Calculated properties

compound; space group; system; theory; remark; result
KAlTe2 (100); I4/mcm; outermost layer Te, subsurface KAl, from the bulk band edges; r²SCAN+rVV10; -; conduction band minimum below the vacuum level 3.5 eV
La3IrO7 (101); Cmcm; outermost layer O, subsurface O and O, from the bulk band edges; r2SCAN; -; conduction band minimum below the vacuum level 4.7 eV
BaSr2O3; P-3m1; oxygen vacancy (V(O)), Wyckoff 2d, x = 1/3, y = 2/3, z = 0.82; HSE06; further charges may be stable; "(2+/+) double donor level above the valence band 2.44 eV; (2+/+) double donor level below the conduction band 1.72 eV; (+/0) donor level above the valence band 3.96 eV; (+/0) donor level below the conduction band 0.20 eV"
CaGeO3; P-1; V on Ge's site, site 2i at 0.28 0.77 0.5, in the growth that favours it most; r²SCAN with HSE06 band edges; -; defect formation enthalpy with the Fermi energy at midgap -0.08 eV